{"formula": "one Ne atom on free-standing monolayer 1T-HfS2 with one S vacancy in the upper face", "xc": "transition-state theory on rev-vdW-DF2 on r2SCAN+rVV10 geometries", "remark": "not checked against measurements; rough, by a factor of ten or more; no tunnelling", "log10(rate/s⁻¹) for single-pore barrier crossing from the gas (p = 1 bar, T = 25 °C)": -53.4, "log10(rate/s⁻¹) for single-pore barrier crossing from the gas (p = 1 bar, T = 400 °C)": -20.3}
{"formula": "atomic sulfur (one atom) on free-standing single-layer graphene with one V_C defect", "xc": "transition-state theory on rev-vdW-DF2 on r2SCAN+rVV10 geometries", "remark": "not checked against measurements; only between two bound sites, not for getting free; rough, by a factor of ten or more; no tunnelling", "log10 of the hopping rate in 1/s over the barrier through the sheet, from the landing position at 25 °C": -30.4, "log10 of the hopping rate in 1/s over the barrier through the sheet, from the landing position at 400 °C": -6.3}
{"formula": "one Br atom on freestanding N-doped porous graphene (one C₆ ring removed, N substituting for the 6 rim atoms)", "xc": "transition-state theory on r2SCAN+rVV10", "remark": "not checked against measurements; may not be converged; the atom probably desorbs more easily than it passes; rough, by a factor of ten or more; no tunnelling", "log10 of the hopping rate in 1/s over the barrier through the sheet, from the landing position at 25 °C": 0.0, "log10 of the prefactor for crossing the barrier through the sheet in s⁻¹ (from where it lands, 25 °C)": 12.0, "log10 of the hopping rate in 1/s over the barrier through the sheet, from the landing position at 400 °C": 6.7, "log10 of the prefactor for crossing the barrier through the sheet in s⁻¹ (from where it lands, 400 °C)": 12.0}
{"formula": "one HF molecule on free-standing graphene with a divacancy whose 4 rim atoms are replaced by O", "xc": "transition-state theory on r2SCAN+rVV10", "remark": "not checked against measurements; rough, by a factor of ten or more; no tunnelling", "log10(rate/s⁻¹) for single-pore barrier crossing from the gas (p = 1 bar, T = 25 °C)": -48.1, "log10(prefactor/s⁻¹) for single-pore barrier crossing from the gas (p = 1 bar, T = 25 °C)": 3.3, "log10(rate/s⁻¹) for single-pore barrier crossing from the gas (p = 1 bar, T = 400 °C)": -18.8, "log10(prefactor/s⁻¹) for single-pore barrier crossing from the gas (p = 1 bar, T = 400 °C)": 4.0}
{"formula": "one CO molecule on free-standing monolayer h-BN with a ten-atom hole (two fused rings) whose 8 rim atoms each carry one H", "case": "the relaxed defect's two sides differ, and one is called the upper", "xc": "transition-state theory on HSE06-D3(BJ) on r2SCAN+rVV10 geometries", "remark": "not checked against measurements; rough, by a factor of ten or more; no tunnelling", "log10(rate/s⁻¹) for single-pore barrier crossing from the gas (p = 1 bar, T = 25 °C)": 0.6, "log10(rate/s⁻¹) for single-pore barrier crossing from the gas (p = 1 bar, T = 400 °C)": 3.8}
{"formula": "single Cl atom on a pristine freestanding 1H-WS₂ monolayer", "xc": "transition-state theory on HSE06-D3(BJ) on r2SCAN+rVV10 geometries", "remark": "not checked against measurements; the atom probably desorbs more easily than it passes; rough, by a factor of ten or more; no tunnelling", "log10 of the hopping rate in 1/s over the barrier through the sheet, from the landing position at 25 °C": -131.3, "log10 of the hopping rate in 1/s over the barrier through the sheet, from the landing position at 400 °C": -52.2}
{"formula": "one Ar atom on free-standing graphene with a six-atom hole (one ring)", "xc": "transition-state theory on RPBE-D3(0) on r2SCAN+rVV10 geometries", "remark": "not checked against measurements; rough, by a factor of ten or more; no tunnelling", "log10(rate/s⁻¹) for single-pore barrier crossing from the gas (p = 1 bar, T = 25 °C)": -3.8, "log10(rate/s⁻¹) for single-pore barrier crossing from the gas (p = 1 bar, T = 400 °C)": 1.9}
{"formula": "one Ne atom on free-standing monolayer h-BN with a single B vacancy", "xc": "transition-state theory on HSE06-D3(BJ) on r2SCAN+rVV10 geometries", "remark": "not checked against measurements; rough, by a factor of ten or more; no tunnelling", "log10(rate/s⁻¹) for single-pore barrier crossing from the gas (p = 1 bar, T = 25 °C)": -46.7, "log10(rate/s⁻¹) for single-pore barrier crossing from the gas (p = 1 bar, T = 400 °C)": -17.3}
{"formula": "free-standing 1H-MoS₂ monolayer with one top-face S monovacancy and a single Ne atom on the sheet", "xc": "transition-state theory on r2SCAN+rVV10", "remark": "not checked against measurements; rough, by a factor of ten or more; no tunnelling", "log10(rate/s⁻¹) for single-pore barrier crossing from the gas (p = 1 bar, T = 25 °C)": -132.0, "log10(prefactor/s⁻¹) for single-pore barrier crossing from the gas (p = 1 bar, T = 25 °C)": 5.3, "log10(rate/s⁻¹) for single-pore barrier crossing from the gas (p = 1 bar, T = 400 °C)": -55.2, "log10(prefactor/s⁻¹) for single-pore barrier crossing from the gas (p = 1 bar, T = 400 °C)": 5.6}
{"formula": "isolated Cl atom on a suspended pristine bilayer of hexagonal SiO₂", "xc": "transition-state theory on RPBE-D3(0) on r2SCAN+rVV10 geometries", "remark": "not checked against measurements; the atom probably desorbs more easily than it passes; rough, by a factor of ten or more; no tunnelling", "log10 of the hopping rate in 1/s over the barrier through the sheet, from the landing position at 25 °C": -5.1, "log10 of the hopping rate in 1/s over the barrier through the sheet, from the landing position at 400 °C": 3.9}
{"formula": "individual F atom on a suspended single-layer h-BN membrane with an isolated boron monovacancy", "xc": "transition-state theory on HSE06-D3(BJ) on r2SCAN+rVV10 geometries", "remark": "not checked against measurements; only between two bound sites, not for getting free; leaving the opening costs more; rough, by a factor of ten or more; no tunnelling", "log10 of the hopping rate in 1/s over the barrier through the sheet, from the landing position at 25 °C": -3.2, "log10 of the hopping rate in 1/s over the barrier through the sheet, from the landing position at 400 °C": 5.6}
{"formula": "one Kr atom on free-standing graphene with a six-atom hole (one ring)", "xc": "transition-state theory on r2SCAN+rVV10", "remark": "not checked against measurements; rough, by a factor of ten or more; no tunnelling", "log10(rate/s⁻¹) for single-pore barrier crossing from the gas (p = 1 bar, T = 25 °C)": -1.9, "log10(prefactor/s⁻¹) for single-pore barrier crossing from the gas (p = 1 bar, T = 25 °C)": 5.9, "log10(rate/s⁻¹) for single-pore barrier crossing from the gas (p = 1 bar, T = 400 °C)": 2.6, "log10(prefactor/s⁻¹) for single-pore barrier crossing from the gas (p = 1 bar, T = 400 °C)": 6.1}
{"formula": "single Ar atom on a pristine freestanding 1H-WS₂ monolayer", "xc": "transition-state theory on rev-vdW-DF2 on r2SCAN+rVV10 geometries", "remark": "not checked against measurements; rough, by a factor of ten or more; no tunnelling", "log10(rate/s⁻¹) for single-pore barrier crossing from the gas (p = 1 bar, T = 25 °C)": -228.9, "log10(rate/s⁻¹) for single-pore barrier crossing from the gas (p = 1 bar, T = 400 °C)": -98.4}
{"formula": "one Kr atom on free-standing monolayer h-BN with a six-atom hole (one ring) whose 6 rim atoms each carry one H", "xc": "transition-state theory on HSE06-D3(BJ) on r2SCAN+rVV10 geometries", "remark": "not checked against measurements; rough, by a factor of ten or more; no tunnelling", "log10(rate/s⁻¹) for single-pore barrier crossing from the gas (p = 1 bar, T = 25 °C)": -32.3, "log10(rate/s⁻¹) for single-pore barrier crossing from the gas (p = 1 bar, T = 400 °C)": -11.0}
{"formula": "one Ne atom on free-standing graphene with a ten-atom hole (two fused rings) whose 8 rim atoms each carry one H", "xc": "transition-state theory on r2SCAN+rVV10", "remark": "not checked against measurements; rough, by a factor of ten or more; no tunnelling", "log10(rate/s⁻¹) for single-pore barrier crossing from the gas (p = 1 bar, T = 25 °C)": 6.5, "log10(prefactor/s⁻¹) for single-pore barrier crossing from the gas (p = 1 bar, T = 25 °C)": 7.1, "log10(rate/s⁻¹) for single-pore barrier crossing from the gas (p = 1 bar, T = 400 °C)": 7.0, "log10(prefactor/s⁻¹) for single-pore barrier crossing from the gas (p = 1 bar, T = 400 °C)": 7.3}
{"formula": "single hydrogen atom on a pristine suspended graphene membrane", "xc": "transition-state theory on HSE06-D3(BJ) on r2SCAN+rVV10 geometries", "remark": "not checked against measurements; the atom probably desorbs more easily than it passes; rough, by a factor of ten or more; no tunnelling", "log10 of the hopping rate in 1/s over the barrier through the sheet, from the landing position at 25 °C": -57.9, "log10 of the hopping rate in 1/s over the barrier through the sheet, from the landing position at 400 °C": -18.2}
{"formula": "one Xe atom on freestanding O-doped porous graphene (one C₆ ring removed, O substituting for the 6 rim atoms)", "xc": "transition-state theory on HSE06-D3(BJ) on r2SCAN+rVV10 geometries", "remark": "not checked against measurements; rough, by a factor of ten or more; no tunnelling", "log10(rate/s⁻¹) for single-pore barrier crossing from the gas (p = 1 bar, T = 25 °C)": -17.5, "log10(rate/s⁻¹) for single-pore barrier crossing from the gas (p = 1 bar, T = 400 °C)": -4.6}
{"formula": "atomic chlorine (one atom) on free-standing single-layer graphene with one V_C defect", "xc": "transition-state theory on RPBE-D3(0) on r2SCAN+rVV10 geometries", "remark": "not checked against measurements; the atom probably desorbs more easily than it passes; rough, by a factor of ten or more; no tunnelling", "log10 of the hopping rate in 1/s over the barrier through the sheet, from the landing position at 25 °C": -66.0, "log10 of the hopping rate in 1/s over the barrier through the sheet, from the landing position at 400 °C": -22.4}
{"formula": "one He atom on free-standing graphene with a divacancy whose 4 rim atoms are replaced by O", "xc": "transition-state theory on HSE06-D3(BJ) on r2SCAN+rVV10 geometries", "remark": "not checked against measurements; rough, by a factor of ten or more; no tunnelling", "log10(rate/s⁻¹) for single-pore barrier crossing from the gas (p = 1 bar, T = 25 °C)": -15.5, "log10(rate/s⁻¹) for single-pore barrier crossing from the gas (p = 1 bar, T = 400 °C)": -3.2}